[DFT (LDA)] MgCuPI (space group Pmm2) (remark: doubtful: it includes the strain energy of another functional's geometry): heat of formation = -0.33 eV atom⁻¹
[DFT-PBEsol] iron oxide (Fe3O4) (space group Amm2), Ca substitutional on Fe (CaFe) (site 1 of 2), 1 in 18 (remark: doubtful: it relaxed to a cell whose proportions differ from the given one's by over 8%): DOS within ~0.4 eV of EF = 0.520 states/eV per atom, spin polarization around the Fermi energy = 3.09 %, net spin magnetisation per cell = 4.946 μ_B, largest atomic spin magnetic moment = 3.545 μ_B
[MACE-MPA-0 (machine-learned potential)] rubidium mercury oxide (Rb2HgO2) (space group I4/mmm), (110)-oriented surface, 11.6 Å film: surface energy per unit area = 0.18 J/m²
[DFT (LDA)] Mo4Cr3 (space group P6/mmm), neutral Mo vacancy (15-fold site), 28-atom cell, Cr-rich (remark: doubtful: it includes the strain energy of another functional's geometry): ΔEf = 4.47 eV
[DFT-r2SCAN] Ba-Mg-Au-Al compound BaMgAu2Al2 (space group P-3m1): cell volume per atom = 23.2 Å³/atom
[r2SCAN+D3(BJ)-ATM] Ti4NbAl5 (space group Cm), neutral Ti vacancy (next to 9 Al and 3 Ti), 30-atom cell, from the pure elements: ΔEf = 2.17 eV
[DFT-PBEsol] barium gold selenide (Ba2AuSe) (space group Pmmn): bulk elastic modulus = 34 GPa
[MACE-MPA-0 (machine-learned potential)] scandium telluride (Sc3Te4) (space group Cmmm), neutral Sc vacancy (VSc) (site 2 of 2), 28-atom cell, Sc-rich: ΔEf = 1.57 eV